Simulation summary

vdW-DF-C09 predicts that a sheet of HfTe2 (P63mc) (1 layer) has an electronic density of states near the Fermi level (within about 0.2 eV) of 0.278 states/eV per atom. DFT (r2SCAN) gives CHfN2Ti2(110) (I4/mmm) (slab thickness = 6.6 Å) an electronic density of states near the Fermi level (within about 0.2 eV) of 0.275 states/eV per atom.